{"formula": "Tl2Pb3Br8", "sg": "C2/m", "xc": "r²SCAN+rVV10", "zz component of the Tl electric-field-gradient tensor in its principal axis system [×10²¹ V/m²]": -4.11, "η of the EFG at Tl": 0.08}
{"formula": "Mg6Ag10Ga", "sg": "P-31m", "xc": "r2SCAN meta-GGA", "zz component of the Mg electric-field-gradient tensor in its principal axis system [×10²¹ V/m²]": 0.66, "η of the EFG at Mg": 0.05, "magnitude of the Mg quadrupole coupling constant [MHz]": 3.16, "highest Mg NQR frequency [MHz]": 0.946, "zz component of the Ga electric-field-gradient tensor in its principal axis system [×10²¹ V/m²]": 4.38, "η of the EFG at Ga": 0.00}
{"formula": "Y3AuO", "sg": "Cmcm", "xc": "r2SCAN meta-GGA", "zz component of the O electric-field-gradient tensor in its principal axis system [×10²¹ V/m²]": 0.79, "η of the EFG at O": 0.63, "magnitude of the O quadrupole coupling constant [MHz]": 0.487, "highest O NQR frequency [MHz]": 0.137}
{"formula": "Ca5La", "sg": "P4/mmm", "xc": "r2SCAN meta-GGA", "zz component of the La electric-field-gradient tensor in its principal axis system [×10²¹ V/m²]": 1.36, "η of the EFG at La": 0.00, "magnitude of the La quadrupole coupling constant [MHz]": 6.77, "highest La NQR frequency [MHz]": 1.45}
{"formula": "Nb12ZnAl3", "sg": "Pmmm", "xc": "r2SCAN meta-GGA", "zz component of the Zn electric-field-gradient tensor in its principal axis system [×10²¹ V/m²]": -0.40, "η of the EFG at Zn": 0.95, "magnitude of the Zn quadrupole coupling constant [MHz]": 1.19, "highest Zn NQR frequency [MHz]": 0.316}
{"formula": "La12Cu5Sn", "sg": "Immm", "xc": "r2SCAN meta-GGA", "zz component of the Sn electric-field-gradient tensor in its principal axis system [×10²¹ V/m²]": -8.58, "η of the EFG at Sn": 0.22}
{"formula": "CrFe5Pt6", "sg": "Cmmm", "xc": "r2SCAN meta-GGA", "zz component of the Cr electric-field-gradient tensor in its principal axis system [×10²¹ V/m²]": -1.77, "η of the EFG at Cr": 0.07, "magnitude of the Cr quadrupole coupling constant [MHz]": 6.41, "highest Cr NQR frequency [MHz]": 3.21}
{"formula": "KTa3O6(TeO3)2", "sg": "Pbcm", "xc": "r2SCAN meta-GGA", "zz component of the K electric-field-gradient tensor in its principal axis system [×10²¹ V/m²]": 0.98, "η of the EFG at K": 0.99, "magnitude of the K quadrupole coupling constant [MHz]": 1.43, "highest K NQR frequency [MHz]": 0.822, "zz component of the Te electric-field-gradient tensor in its principal axis system [×10²¹ V/m²]": -45.6, "η of the EFG at Te": 0.10}
{"formula": "YBi15O24", "sg": "Pm", "xc": "r2SCAN meta-GGA", "zz component of the Y electric-field-gradient tensor in its principal axis system [×10²¹ V/m²]": 12.7, "η of the EFG at Y": 0.12}
{"formula": "Fe2RuZnN", "sg": "P4/mmm", "xc": "r2SCAN meta-GGA", "zz component of the Fe electric-field-gradient tensor in its principal axis system [×10²¹ V/m²]": -9.06, "η of the EFG at Fe": 0.41, "zz component of the Ru electric-field-gradient tensor in its principal axis system [×10²¹ V/m²]": 1.52, "η of the EFG at Ru": 0.00, "magnitude of the Ru quadrupole coupling constant [MHz]": 16.9, "highest Ru NQR frequency [MHz]": 5.07}
{"formula": "Fe2ScOsO8", "sg": "Cmmm", "xc": "r²SCAN+U", "zz component of the Fe electric-field-gradient tensor in its principal axis system [×10²¹ V/m²]": 1.66, "η of the EFG at Fe": 0.66, "zz component of the Sc electric-field-gradient tensor in its principal axis system [×10²¹ V/m²]": -6.26, "η of the EFG at Sc": 0.62, "magnitude of the Sc quadrupole coupling constant [MHz]": 33.3, "highest Sc NQR frequency [MHz]": 6.85}
{"formula": "Zr2Ti3Bi2", "sg": "C2/m", "xc": "r2SCAN meta-GGA", "zz component of the Zr electric-field-gradient tensor in its principal axis system [×10²¹ V/m²]": 5.10, "η of the EFG at Zr": 0.97, "magnitude of the Zr quadrupole coupling constant [MHz]": 21.7, "highest Zr NQR frequency [MHz]": 5.77, "zz component of the Bi electric-field-gradient tensor in its principal axis system [×10²¹ V/m²]": 19.5, "η of the EFG at Bi": 0.29}
{"formula": "Sc6Au5Sn", "sg": "Immm", "xc": "r2SCAN meta-GGA", "zz component of the Sn electric-field-gradient tensor in its principal axis system [×10²¹ V/m²]": -3.80, "η of the EFG at Sn": 0.03}
{"formula": "TlAgTeO3", "sg": "Iba2", "xc": "r²SCAN+rVV10", "zz component of the Tl electric-field-gradient tensor in its principal axis system [×10²¹ V/m²]": -11.2, "η of the EFG at Tl": 0.98, "zz component of the Ag electric-field-gradient tensor in its principal axis system [×10²¹ V/m²]": -6.25, "η of the EFG at Ag": 0.98, "zz component of the Te electric-field-gradient tensor in its principal axis system [×10²¹ V/m²]": -42.8, "η of the EFG at Te": 0.07}
{"formula": "(NH4)4(UO2)2(C2O4)3(SCN)2·2H2O", "sg": "P-1", "xc": "r²SCAN+rVV10", "zz component of the U electric-field-gradient tensor in its principal axis system [×10²¹ V/m²]": 108, "η of the EFG at U": 0.08, "zz component of the S electric-field-gradient tensor in its principal axis system [×10²¹ V/m²]": 18.7, "η of the EFG at S": 0.04, "magnitude of the S quadrupole coupling constant [MHz]": 31.4, "highest S NQR frequency [MHz]": 15.7}
{"formula": "Hf2Ta5Fe6", "sg": "R-3m", "xc": "r2SCAN meta-GGA", "zz component of the Hf electric-field-gradient tensor in its principal axis system [×10²¹ V/m²]": 0.35, "η of the EFG at Hf": 0.00, "magnitude of the Hf quadrupole coupling constant [MHz]": 28.7, "highest Hf NQR frequency [MHz]": 6.15, "zz component of the Fe electric-field-gradient tensor in its principal axis system [×10²¹ V/m²]": -2.46, "η of the EFG at Fe": 0.03}